{"compound": "HfF4 (100)", "system": "ligand transfer F* + Ga(NMe2)3 → NMe2* + GaF(NMe2)2, which hands NMe2 to a top Hf atom (originally bonded to 6 F), 1.52 nm² surface cell", "method": "r2SCAN+rVV10", "d(N–Hf) of the new bond in the product [Å]": 1.96}